Calculated properties

| Compound | System | Functional | Remark | Isotropic ¹¹⁵In HFCC [MHz] | Principal value of A(¹¹⁵In) with the smallest magnitude [MHz] | ¹¹⁵In hyperfine interaction along the principal axis of second-strongest coupling [MHz] | Largest-magnitude principal value of the ¹¹⁵In hyperfine tensor [MHz] |
|---|---|---|---|---|---|---|---|
| amorphous InGaZnO₄ with a low mass density of 4.75 g cm⁻³ | In atom (neighbours O at 2.10, 2.10, 2.22, 2.23, 2.23 and 2.24 Å; nearest metal Ga at 3.02 Å; 5.2 Å from the defect) at an O vacancy holding one H (charge 0; as H on metal; the missing O was bonded to 1 In, 1 Ga and 1 Zn; nearest metals In at 2.1 Å, Zn at 2.1 Å, Ga at 3.0 Å, Ga at 3.5 Å and Zn at 3.7 Å) | DFT-r2SCAN | not checked against measurements; a learned potential made the glass; this method's Ga and In couplings were 30 to 70% too small in two measured radicals; the isotropic part lacks core polarization; this form is never the stable one in HSE06 | 69.3 | 66.0 | 66.6 | 75.1 |